Simulation summary

formula; space group; system; functional; remark; result
C on Ga's site with added H near the interface of Si3N4 on the polar faces of GaN; -; 3.7 Å into the GaN from interface 1, the Ga face, (0001), of GaN against Si3N4; HISS; "one site in one model; a metastable level in HSE06; the passivant doesn't stay bonded at the defect; the same calculation in HSE06 missed its lab check"; "thermodynamic charge transition level ε(+2/+1) referenced to the GaN valence band maximum 2.53 eV; thermodynamic charge transition level ε(+1/0) referenced to the GaN valence band maximum 2.22 eV"
SnF4(001); -; reaction Sn* + 4 F* + 2 H(Me2amd)(g) → Sn vacancy + SnF2(Me2amd)2(g) + 2 HF(g) (Me2amd = N,N'-dimethylacetamidinate) at a top Sn atom (originally bonded to 6 F), 1.65 nm² cell; ωB97M-V//r2SCAN+rVV10; r2SCAN+rVV10 missed its lab check on which materials etch; overall reaction energy per atom removed 3.56 eV
α-Al2O3; R-3c; Cl on O's site next to Ge on Al's site, charge +1, spin 1/2, about C1 symmetry, nucleus: Ge with 5 O at 1.83 to 2.21 Å and 1 Cl at 2.38 Å, part of the defect and with the most spin; HSE06; "this charge is never the stable one; the isotropic part lacks core polarization"; "isotropic ⁷³Ge hyperfine constant -1516 MHz; b(⁷³Ge) (hyperfine tensor with A∥ = a + 2b) -2.10 MHz"
clean iridium (111) surface; -; ordered monolayer of the carboxylic acid C5H10O2 (R-COOH → RCOO* + ½ H2, R = butyl), 4.49 molecules per nm², 2 per cell; BEEF-vdW on rev-vdW-DF2 geometries; "this kind of calculation missed its lab check; such changes were mostly too negative"; overlayer-induced change in work function ΔW -1.95 eV
perovskite SrHfO3 with 1 Zn for Hf and 2 Ta for Hf in 8 formula units; -; lowest arrangement found, stress-free, space group P-1; GGA-PBEsol; not checked against measurements; "lowest zone-centre optical mode frequency (40-atom cell, LO–TO splitting neglected) 62 cm^-1; ω_max(Γ) (optical modes, 40-atom cell, no LO-TO splitting) 827 cm^-1"
Ti_Zr in TiN(111)/o-Hf₀.₅Zr₀.₅O₂/TiN(111) (O excess of 5.6 nm⁻²); -; 3.0 Å from the electrode's outer plane at interface 2, at a site bonded to 6 O, 6.3×10¹³ per cm²; LAK; "one site in one model; the oxide holds a little charge at the Fermi level; only its sign was checked against measurements"; Δφ_bn (positive if EWF rises) 0.11 eV
HCOOH* dissociation to COOH* + H* on PF₃/Mo(110) with 3.6 PF₃ species/nm²; -; 1.12 nm² cell; harmonic transition-state theory on r2SCAN+rVV10//rev-vdW-DF2; "the same calculation in rev-vdW-DF2 missed its lab check on clean surfaces' barriers; any barrier to entering the layer is left out"; log10 of the probability of reaction per impinging gas molecule at 300 °C, provided the layer does not block it 0.0
HfSiO4; I41/amd; B on Si's site next to Si on Hf's site, charge -2, Cs symmetry, local vibrational mode: the 2nd highest of 3, mostly of atoms other than the defect's B, in a phonon gap; r²SCAN; its lab check passed, but had no case like this; "harmonic vibrational wavenumber 807 cm^-1; harmonic wavenumber ν̃ after ¹¹B → ¹⁰B isotope substitution of the defect boron atom 807 cm^-1"
hydroxylated (101) surface of α-cristobalite SiO₂, 4.9 OH nm⁻², all single silanols; -; "reaction O-H* + Ni(dmamp)2 → O-Ni(dmamp)* + Hdmamp (first ligand exchange; dmamp = 1-dimethylamino-2-methyl-2-propoxo), 1.63 nm² cell"; r2SCAN+rVV10; -; bond distance of the new Ni-O bond in the product state 1.85 Å
SiH2Cl2 adsorbed on Ru/Si-terminated CsCl-type RuSi(110) precovered with 3.1 PF3 per nm²; -; 0.97 nm² cell; optB88-vdW//rev-vdW-DF2; "the same calculation in rev-vdW-DF2 missed its lab check on clean surfaces; it may split as it lands; an adsorbed state may be short-lived"; change in E_ads with respect to the pristine surface (positive = less strongly bound) 0.38 eV
bare hexagonal La₂O₃(0001); -; band of the antisymmetric La-O stretch of O bonded to three La and Si (2 modes per cell) at the reacting site after the step SiMe3(NMe2) → SiMe3* + NMe2*, 1.2 nm² cell; GGA-PBEsol; "not checked against measurements; the product may have lower forms; less sure, as it couples to atoms that were held; rough, from few k-points"; IR intensity per cell summed over both in-plane directions 250 km/mol
Sn diffusion along the coincidence interface of Rh(111) with O-terminated α-quartz SiO₂(0001); -; matched at 13:4 surface cells, rotated by 13.9°, SiO2 strained by -1.5% and -1.5%; GGA-PBEsol; "the same calculation in r2SCAN missed its lab check; an idealized interface"; "relative stability of substitutional Sn (energy above the lowest-energy Sn state there) 0.00 eV; energy of the Sn_Rh–V_Rh pair relative to the most stable Sn state there 0.32 eV"
diamond cubic Si; Fd3̄m; Sn-Al pair (SnSi–AlSi), net spin 1 μB at charge 0 and 0 μB at charge -1; HSE06; "the pair isn't bound at some charges; such values missed their lab check"; "1D effective phonon energy ħΩ, charge 0, 0/-1 CCD 23 meV; Franck–Condon shift d_FC in charge state -1, from the geometry of charge state 0 0.15 eV; Huang–Rhys factor in charge state -1, starting from the geometry of charge state 0 5.3; 1D effective phonon energy ħΩ, charge -1, 0/-1 CCD 28 meV; emission FWHM at 0 K for electron capture in charge state 0 0.15 eV"
CuAl₂; I4/mcm; randomly distributed Ta_Al substitutional defects, 11.9 per 100 lattice sites, or 18% of the Al sites, atoms at rest, averaged over directions; PBEsol + Kubo-Greenwood; -; "residual resistivity ρ_0 117 μΩ·cm; residual resistivity per unit defect concentration 9.8 μΩ cm per % of sites"
amorphous In-Zn-O with In:Zn = 1:5; -; O atom (bonded to 1 In and 3 Zn at 1.96 to 2.12 Å), defect-free, quenched sample 5; r²SCAN; "such values missed their lab check; a learned potential made the glass"; "electric quadrupole coupling constant C_Q of the O-17 nucleus 1.96 MHz; asymmetry parameter of the nuclear quadrupole interaction 0.87"
reaction Al(CH3CH(CH2)CH3)3* → Al(CH3CH(CH2)CH3)2* + CH3CH(CH2)CH3* on Al/Ni-terminated NiAl(110) precovered with 1.8 CH3CH(CH2)CH3 per nm²; -; 1.64 nm² cell; r2SCAN+rVV10//rev-vdW-DF2; "the same calculation in rev-vdW-DF2 missed its lab check on clean surfaces' barriers; the clean surface's value is doubtful"; coverage-induced shift of the transition-state energy from its clean-surface value, both relative to the gas phase -0.02 eV